Calculations on rhombohedral Ti3Tc23Si3 (R3m) with r2SCAN yield a shear modulus of 84 GPa and a Young's modulus of 228 GPa.
With r2SCAN, we obtain for Na6Mg7Pt16 (Fm-3m) a shear modulus of 38 GPa and a Young's modulus of 100 GPa.
Calculations on trigonal Tm2O2S (P-3m1) with r2SCAN+rVV10 yield a shear modulus of 78.4 GPa and a Young's modulus of 199 GPa.
Calculations on rhombohedral TaW4 (R-3m) with r2SCAN yield a shear modulus of 137 GPa and a Young's modulus of 356 GPa. In the lab, Ta0.2W0.8 (alloy, Im-3m) shows a Young's modulus of 321 GPa (polycrystal, powder metallurgy, read from smoothed curve).
With r2SCAN+rVV10, we obtain for monoclinic PbTiGeO6 (P21/c) a shear modulus of 82 GPa and a Young's modulus of 215 GPa.
Calculations on hexagonal Hf6TiN8 (P63mc) with r2SCAN yield a shear modulus of 148 GPa and a Young's modulus of 371 GPa.
Calculations on tetragonal Ba15Cu8CdW8O48 (P-4m2) with r2SCAN+U yield a shear modulus of 63 GPa and a Young's modulus of 163 GPa.
Calculations on orthorhombic HgCd3Te2Se2 (Pmn21) with r2SCAN+rVV10 yield a shear modulus of 13 GPa and a Young's modulus of 36 GPa.
Calculations on trigonal Ba6Ca4V6O25 (P-3) with r2SCAN yield a shear modulus of 30 GPa and a Young's modulus of 78 GPa.
With r2SCAN, we obtain for orthorhombic TlGaO2 (Ima2) a shear modulus of 19 GPa and a Young's modulus of 54 GPa.
With r2SCAN, we obtain for orthorhombic HgBeF4 (Pmn21) a shear modulus of 19 GPa and a Young's modulus of 52 GPa.
Calculations on trigonal Mg6Ti2N (P-3m1) with r2SCAN yield a shear modulus of 44 GPa and a Young's modulus of 107 GPa.
Calculations on SrPd3O6 (Cmmm) with r2SCAN yield a shear modulus of 64 GPa and a Young's modulus of 170 GPa.
With r2SCAN, we obtain for trigonal Li2Ba6NF11 (P-3m1) a shear modulus of 19 GPa and a Young's modulus of 50 GPa.
With r2SCAN, we obtain for triclinic BaZn3(NH2)3F5 (P1) a shear modulus of 8 GPa and a Young's modulus of 22 GPa.
With r2SCAN+U, we obtain for Mn3Si2O(PO4)6 (P-31c) a shear modulus of 57 GPa and a Young's modulus of 137 GPa.